Calculated properties

r2SCAN ΔSCF on r2SCAN+rVV10 geometries run on HfO2(-111) (monoclinic, hydroxylated, 2.3 terminal OH nm⁻² + 2.3 bridging OH nm⁻²), surface O atom (bonded to Hf, and to Hf of the adsorbate; level with the adsorbate-free surface's top heavy atom) beside the adsorbed product of the step O-H* + O-Hf(OtBu)3* → (O)2Hf(OtBu)2* + tBuOH (earlier: Hf(OtBu)4 binds at O-H and loses OtBu as tBuOH), adsorbate coverage of 0.76 per nm² (remark: its lab check passed, but had no case like this; the product may have lower forms) finished: O 1s binding energy (referenced to the vacuum level of the adsorbate-free surface, calibrated to one measured line) = 534.49 eV, O 1s binding energy shift relative to the substrate peak = -0.72 eV, initial-state component of the O 1s binding energy shift with respect to the substrate line = -0.78 eV, final-state relaxation term in BE(O 1s) − BE(substrate O 1s) = 0.06 eV
r2SCAN ΔSCF on r2SCAN+rVV10 geometries run on α-cristobalite SiO2(101) with 4.9 single silanols per nm², Si atom (in Cl2Si; bonded to 2 Cl, and to 2 O of the surface) of the adsorbed product of the step O-H* + O-SiCl3* → (O)2SiCl2* + HCl (earlier: SiCl4 binds at O-H and loses Cl as HCl), coverage 0.61 per nm² (remark: not checked against measurements; the product may have lower forms) finished: EB(Si 2p3/2) − EB(Si 2p3/2 of Si bonded to 4 Cl in gas-phase SiCl4) = -0.55 eV, Si 2p3/2 BE shift, initial-state part (reference: Si bonded to 4 Cl in gas-phase SiCl4) = -0.18 eV, screening contribution to the Si 2p3/2 binding energy shift with respect to Si bound to 4 Cl atoms in gaseous SiCl4 = -0.37 eV
r2SCAN meta-GGA run on AlAs (aluminium arsenide), beryllium–vacancy defect pair (Be(Al)–V(As)), charge 0, atom: Al with 3 As at 2.46 to 2.50 Å, 2.2 Å from the defect (remark: the vacancy's electrons may be shared out unevenly) finished: net Bader charge on Al in the ground state = 1.47 e, Bader charge difference Δq of Al (defective minus pristine crystal) = -0.52 e
B3LYP-D4/C-PCM run on first transition state in the aqueous cleavage of the Ge-Si bond of GeH-Si at a corner of a ten-atom cage cut from silicon and capped with H, as on a (111) face, with Si elsewhere (a cluster model of SiGe) by OH⁻, 3 further explicit waters, etchant at 1 mol/L, direct path with no adduct; at this point: Ge-O forms and Ge-Si breaks finished: length of the Ge–Si bond to the leaving group = 2.516 Å, imaginary frequency (absolute value) = 98 cm^-1, length of the partially formed Ge-O bond = 2.411 Å, ∠(forming bond, bond to LG) = 178 deg
rev-vdW-DF2 run on Cu(hfac)(vtms) adsorbed on Al/Cu-terminated η2-CuAl(001) (axes b < c < a), hfac: hexafluoroacetylacetonate, vtms: vinyltrimethylsilane, SiC5H12 (remark: this method missed its lab check on binding energies) finished: adsorption free energy in the harmonic approximation at 200 °C and 10 Pa = -2.20 eV, adsorption free energy in the harmonic approximation at 300 °C and 10 Pa = -1.89 eV, adsorption free energy in the harmonic approximation at 400 °C and 10 Pa = -1.58 eV
GGA-PBEsol run on β-Si3N4(0001) with 6.0 NH2/nm² and 6.0 NH/nm², band of the rock of CH2 bonded to C and N (mixed with the rock of CH3 bonded to C; the lower in wavenumber of 2 such; one mode per cell) at the reacting site before the step N-Hf(NH2)(NEtMe)2* + NH3 → N-Hf(NH2)2(NEtMe)* + HNEtMe (earlier: Hf(NEtMe)4 binds at N-H and loses NEtMe as HNEtMe, then NH3 replaces the grafted group's NEtMe with NH2, releasing HNEtMe), in-plane cell area of 1.5 nm² (remark: such values missed their lab check in r2SCAN+rVV10) finished: vibrational frequency in the harmonic approximation = 770 cm^-1
a mean-field microkinetic model on RPBE//rev-vdW-DF2 (worse than guessing on published processes) run on Ru-on-Ru(10-15) thermal ALD with the Ru(acac)2(CO)2 half-cycle followed by the HCOOH half-cycle, doses: 10 Pa for 2 s then 100 Pa for 10 s, with 5 s purges, acac: acetylacetonate (remark: this model missed its lab check; every site acts as a step edge in the model; the model has no sink for the precursor's carbon, so any that stays limits growth) finished: low-temperature edge of the ALD window for temperatures scanned from 50 to 400 °C = 175 °C
HSE06 hybrid DFT run on Hf0.5Zr0.5O2 (polar orthorhombic, No. 29) doped with Si and Ce on 3.12% and 3.12% of the cation sites respectively, relaxed lattice parameters and positions (zero stress), one Hf15Zr15SiCeO64 SQS, no configurational averaging finished: average low-frequency dielectric constant at constant strain = 23.5, static dielectric tensor component ε11 at fixed strain, with 1 along the long axis a = 20.3, clamped static relative permittivity along b = 24.8, static dielectric constant along the polar c axis at fixed strain = 25.5
r2SCAN on HSE06 geometries run on AlN (aluminium nitride), rhenium incorporated on the aluminum sublattice (Re(Al)), charge +3, spin 1/2, about Cs symmetry, nucleus: Re with 4 N at 1.85 to 1.89 Å, part of the defect and with the most spin (remark: transition-metal guests' couplings missed their lab check; the orbital term is left out, and may be large) finished: anisotropic ¹⁸⁷Re hyperfine constant b (A∥ = a + 2b) = 161 MHz
r2SCAN meta-GGA run on wurtzite ZnO doped with Ce (2.08% of cation sites), charge-compensated by cation vacancies (2.08% of cation sites), relaxed lattice parameters and positions (zero stress), one Zn46CeO48 SQS, no configurational averaging (remark: the same calculation in HSE06 missed its lab check) finished: calculated bandgap energy (counting any defect levels) = 1.2 eV
r2SCAN+rVV10 run on bare amorphous InGaZnO4, N atom (in C4H12HfN2; bonded to 2 C and Hf, and to Zn of the surface) of the adsorbed product of the step Hf(NMe2)3* → Hf(NMe2)2* + NMe2* (earlier: Hf(NMe2)4 dissociates at its bond to NMe2), coverage 0.86 per nm² (remark: one small patch, and a learned potential made the glass; the product may have lower forms) finished: r(N-C) = 1.47 Å, r(N-Hf) = 2.26 Å, adsorbate–surface N–Zn bond length = 2.02 Å, perpendicular height above the outermost heavy atom of the adsorbate-free substrate = 0.8 Å
r2SCAN meta-GGA run on cubic Si (elemental silicon) in Fd-3m, interstitial Zr at the Frank partial of vacancy type, Burgers vector 1/3⟨111⟩, line along ⟨110⟩, fault plane (111), core structure: 5/7 ring, with every atom fourfold, one defect per 15.4 Å of line (remark: not checked against measurements) finished: +1/0 charge-state transition energy in the bulk crystal, away from the dislocation, referenced to the bulk valence band edge = 0.64 eV, 0/-1 charge-state transition energy in the bulk crystal, away from the dislocation, referenced to the bulk valence band edge = 0.70 eV